RPBE predicts that a single W adatom on two layers of pseudomorphic Ir on Ru(0001) (remark: not checked against measurements; the added element's arrangement is assumed) has a hopping diffusion barrier E_hop along the lowest-barrier direction of 0.671 eV. DFT-PBEsol gives Pt/Cu(110) (single adatom, 3% biaxial compression) (remark: not checked against measurements; the adatom is metastable, as it's lower once it enters or rearranges the surface) a hopping diffusion barrier E_hop along the lowest-barrier direction of 0.487 eV, a ΔE_hop, second easiest direction of 2.060 eV and an activation energy for adatom exchange with a surface atom of 0.172 eV. RPBE gives a single Ag adatom on Ag(111) under 1.5% of biaxial tension (remark: not checked against measurements) a hopping diffusion barrier E_hop along the lowest-barrier direction of 0.057 eV.